Simulation summary

formula  system  functional  remark  average sodium Born charge along a [e]  mean sodium dynamical effective charge along the b axis [e]  mean Born effective charge Z*_cc of Na [e]  average potassium Born charge along a [e]  mean potassium dynamical effective charge along the b axis [e]  mean Born effective charge Z*_cc of K [e]
Na-alloyed KTaO3 perovskite with 2 Na on the K sublattice per 8 formula units  one quasi-random cell, stress-free, space group P4/mmm, pseudocubic axes a ≤ b ≤ c  PBEsol on r²SCAN+rVV10 geometries  not checked against measurements; its symmetry isn't settled  1.16  1.16  1.14  1.14  1.14  1.15